At the HSE06 level, La4Pd2HfTe8 (I-4) shows a calculated lowest direct bandgap of 1.29 eV. According to HSE06, yttrium borate (R-3c) has a calculated lowest direct bandgap of 7.06 eV, a crystallographic density Dx of 4.14 g/cm^3 and a signed distance to the hull of all other phases (positive above) of 35 meV atom⁻¹.